DFT results

* ZrO2:Ga (Pca2₁, 6.25% cation-site substitution, 1.56% of O sites vacant for charge balance), (001) film, -1% biaxial strain, one Zr30Ga2O63 SQS: r2SCAN+rVV10 density 6.059 g cm⁻³, effective polar-mode frequency 287 cm^-1
* noncentrosymmetric orthorhombic Pca2₁ polymorph of ZrO2, (011)-oriented film, 0% biaxial strain: r2SCAN+rVV10 density 6.037 g cm⁻³, effective polar-mode frequency 307 cm^-1